First-principles data

With r2SCAN+rVV10, we obtain for the etch step (*O)3SiF + HF(g) + NH3(g) → (*O)2SiF2 + *OH + NH3(g) (HF breaking the Si-O back bond, with NH3 as the proton's relay) on low-cristobalite SiO2(101) surface with 4.9 F per 100 Å² (1.63 nm² supercell) a calculated gap of the thin slab with its surface states (before the step) of 7.07 eV and a calculated gap of the thin slab with its surface states (after the step, with any gaseous product gone) of 7.00 eV.

With r2SCAN+rVV10, we obtain for the etch step (*N)3Si(NH2) + HCl(g) → (*N)2SiCl(NH2) + *NH (HCl breaking the Si-N back bond) on amorphous Si3N4 substrate covered with NH2 at 4.3 per nm² and NH at 4.3 per nm² (four-coordinate Si site, Si-N = 1.72/1.75/1.77/1.77 Å in the initial state, 1.77 Å bond dissociates, 1.16 nm² periodic cell) (remark: one patch of a glass that a learned potential made; one site of one small amorphous model; the surface is metastable, as it has a lower form) a calculated gap of the thin slab with its surface states (before the step) of 3.74 eV.

Calculations on the etch step *AlF3 + *O + HF(g) + H2O(g) → *AlF3-F + *O-H + H2O(g) (HF splitting its H-F bond over AlF3 and O, with H2O as the proton's relay) on fluorinated α-Al2O3(0001), with 15.3 bridging F per nm² (1.37 nm² supercell) with HSE06-D3(BJ)//r2SCAN+rVV10 yield a calculated gap of the thin slab with its surface states (before the step) of 8.68 eV, a highest occupied level of the slab (before the step, relative to vacuum) of -10.2 eV and a lowest unoccupied level of the slab (before the step, relative to vacuum) of -1.52 eV.

With HSE06-D3(BJ)//r2SCAN+rVV10, we obtain for the etch step (*Si)2(*SiCl)SiCl + HF(g) → (*Si)2(*SiCl)SiF + HCl(g) (HF replacing Cl) on Cl-terminated Si(100)-(2×1) (one Cl per dimer atom) (1.18 nm² supercell) (remark: its k-points omit Γ, so the gap may be too wide) a calculated gap of the thin slab with its surface states (before the step) of 1.95 eV, a highest occupied level of the slab (before the step, relative to vacuum) of -6.55 eV, a lowest unoccupied level of the slab (before the step, relative to vacuum) of -4.60 eV, a calculated gap of the thin slab with its surface states (at the transition state) of 1.94 eV, a calculated gap of the thin slab with its surface states (after the step, with any gaseous product gone) of 1.95 eV and a highest occupied level of the slab (after the step, with any gaseous product gone, relative to vacuum) of -6.61 eV.

With HSE06-D3(BJ)//r2SCAN+rVV10, we obtain for the etch step (*Si)3CH + H2O(g) → (*Si)3C(OH) + H2(g) (H2O replacing H) on 4H-SiC(000-1) with a monolayer of H (one on each outermost C atom) (0.98 nm² supercell) (remark: on the hexagonally stacked one of this polytype's two terraces) a calculated gap of the thin slab with its surface states (before the step) of 3.52 eV, a highest occupied level of the slab (before the step, relative to vacuum) of -4.45 eV, a lowest unoccupied level of the slab (before the step, relative to vacuum) of -0.93 eV, a calculated gap of the thin slab with its surface states (at the transition state) of 1.87 eV, a calculated gap of the thin slab with its surface states (after the step, with any gaseous product gone) of 3.46 eV and a highest occupied level of the slab (after the step, with any gaseous product gone, relative to vacuum) of -4.71 eV.

Calculations on the reaction O-H* + SnMe4 → O-SnMe3* + CH4 (first ligand exchange) on amorphous InGaZnO4 with 6.9 OH per nm² (1.16 nm² cell) with HSE06-D3(BJ)//r2SCAN+rVV10 (remark: one patch of a glass that a learned potential made) yield a calculated gap of the thin slab with its surface states (before the step) of 3.00 eV, a highest occupied level of the slab (before the step, relative to vacuum) of -6.69 eV, a lowest unoccupied level of the slab (before the step, relative to vacuum) of -3.68 eV, a calculated gap of the thin slab with its surface states (at the transition state) of 2.99 eV, a calculated gap of the thin slab with its surface states (after the step, with any gaseous product gone) of 3.00 eV and a highest occupied level of the slab (after the step, with any gaseous product gone, relative to vacuum) of -6.31 eV.

Calculations on a neutral Sb atom on Si's site in hydrogen-terminated Si(001)-2×1 surface with an in-plane strain of −3.0% (2.22 nm² surface cell) with HSE06-D3(BJ)//r2SCAN+rVV10 (remark: its k-points omit Γ, so the gap may be too wide) yield a calculated gap of the thin slab with its surface states (with Sb in the top atomic layer, without that site's H) of 1.56 eV, a highest occupied level of the slab (with Sb in the top atomic layer, without that site's H, relative to vacuum) of -5.14 eV and a lowest unoccupied level of the slab (with Sb in the top atomic layer, without that site's H, relative to vacuum) of -3.59 eV.

Calculations on the reaction F* + H* → HF(g) (recombinative desorption) at the two atoms of one dimer (Si-F and Ge-H) on otherwise H-covered Si(001)-2×1 (2.36 nm² cell) with HSE06-D3(BJ)//r2SCAN+rVV10 (remark: its k-points omit Γ, so the gap may be too wide) yield a calculated gap of the thin slab with its surface states (before the step) of 2.40 eV, a highest occupied level of the slab (before the step, relative to vacuum) of -5.72 eV, a lowest unoccupied level of the slab (before the step, relative to vacuum) of -3.32 eV, a calculated gap of the thin slab with its surface states (at the transition state) of 2.24 eV, a calculated gap of the thin slab with its surface states (after the step, with any gaseous product gone) of 1.62 eV and a highest occupied level of the slab (after the step, with any gaseous product gone, relative to vacuum) of -5.46 eV.

With HSE06-D3(BJ)//r2SCAN+rVV10, we obtain for the etch step (*Ge)GeF3 + HF(g) → *GeH + GeF4(g) (HF breaking the last Ge-Ge back bond; once the site has reacted with 2 HF) on H-terminated Ge(100)-(2×1) (one H per dimer atom) (1.28 nm² supercell) (remark: its k-points omit Γ, so the gap may be too wide) a calculated gap of the thin slab with its surface states (before the step) of 1.85 eV, a highest occupied level of the slab (before the step, relative to vacuum) of -5.67 eV, a lowest unoccupied level of the slab (before the step, relative to vacuum) of -3.82 eV and a calculated gap of the thin slab with its surface states (at the transition state) of 1.75 eV.

With HSE06-D3(BJ)//r2SCAN+rVV10, we obtain for the etch step (*NH)2(*O)SiF + HF(g) + H2O(g) → (*NH)(*O)SiF2 + *NH2 + H2O(g) (HF breaking the Si-N back bond, with H2O as the proton's relay) on a-Si2N2O slab carrying 1.7 NH2, 3.4 OH and 3.4 NH per nm² of surface (initial-state bond distances at the Si site: 1.59 Å to F, 1.64 Å to O, 1.69 and 1.71 Å to N, with the 1.71 Å bond breaking, surface cell of 1.18 nm²) (remark: its edge-sharing tetrahedra may be unusually reactive; one patch of a glass that a learned potential made; one site of one small amorphous model; the surface is metastable, as it has a lower form) a calculated gap of the thin slab with its surface states (after the step, with any gaseous product gone) of 5.14 eV, a highest occupied level of the slab (after the step, with any gaseous product gone, relative to vacuum) of -6.17 eV and a lowest unoccupied level of the slab (after the step, with any gaseous product gone, relative to vacuum) of -1.03 eV.

With HSE06-D3(BJ)//r2SCAN+rVV10, we obtain for the reaction InCH3(g) → InCH3* (adsorption of a growth species) on H-covered AlN(000-1) (H on three top atoms in four, 1.00 nm² cell) (remark: its k-points omit Γ, so the gap may be too wide) a calculated gap of the thin slab with its surface states (before adsorption) of 4.11 eV, a highest occupied level of the slab (before adsorption, relative to vacuum) of -4.78 eV, a lowest unoccupied level of the slab (before adsorption, relative to vacuum) of -0.67 eV, a calculated gap of the thin slab with its surface states (with the molecule adsorbed) of 2.60 eV, a highest occupied level of the slab (with the molecule adsorbed, relative to vacuum) of -4.61 eV and a lowest unoccupied level of the slab (with the molecule adsorbed, relative to vacuum) of -2.01 eV.

With HSE06-D3(BJ)//r2SCAN+rVV10, we obtain for the etch step HF(g) → F (on 3 Y) + H (on 1 O) (HF splitting its H-F bond, starting over Y and O) on fluorinated (111)-oriented bixbyite Y2O3 surface with 3.1 × 10¹⁴ bridging F atoms/cm² (1.94 nm² supercell) a calculated gap of the thin slab with its surface states (before the step) of 5.15 eV, a highest occupied level of the slab (before the step, relative to vacuum) of -6.79 eV, a lowest unoccupied level of the slab (before the step, relative to vacuum) of -1.63 eV and a calculated gap of the thin slab with its surface states (with the products adsorbed) of 5.19 eV.